Crystal & Method & Favoured charge state q for E$_F$ in the middle of the gap [e] \\
\hline
P-for-Mo substitution in a freestanding 2H-phase MoS$_2$ monolayer & r²SCAN+rVV10 & 0.00 \\